According to MACE-MPA-0 (machine-learned potential), GaAl₆P₇ [R3m, No. 160] has a bulk modulus K of 93 GPa. According to r2SCAN+rVV10, CS2 [P42/mnm] has a theoretical density of 1.596 g/cc, a mean nearest-neighbour distance of 1.552 Å, a cell length a of 5.242 Å, a c of 5.764 Å and an average distance from the S site to its first coordination shell of 1.552 Å. When CS2 (Cmce) is measured, the density is 1.554 g/cm³.